Simulation summary

| Formula | Symmetry | System | Theory | Result |
|---|---|---|---|---|
| AgCu₄Zn₅(110) slab | P4/mmm | film thickness 8.1 Å | r2SCAN | mean distance to the nearest neighbour 2.516 Å; distance between the film's outermost nuclei 6.741 Å; shortest distance between two atoms 2.471 Å |
| Hf₅Co₄Pd(101) slab | P4/mmm | film thickness 9.2 Å | PBEsol+SOC | density of states within about 0.2 eV of the Fermi level 1.056 states/eV per atom; largest spin moment on one atom 0.814 μB; largest orbital moment on one atom, in size 0.053 μB |
| D019 WCo₃ | P6₃/mmc | Ti_{Co} center, 1 out of 18 | PBEsol | substitution energy 0.70 eV |
| 6H-BaFeO₃ | - | Y_{Ba} center (site 2 of 2), 1 out of 6 | r2SCAN | lattice constant a 5.607 Å; lattice constant c 13.78 Å; mean distance from the doped site to its 12 nearest neighbours 2.730 Å; change in volume per atom 0.138 % |